1. CuAu-ordered GaAlAs2, interstitial potassium atom (K_i), alloy with ordered site occupancies: r2SCAN distance from the K atom to its nearest neighbour, Ga (charge +1) 2.70 Å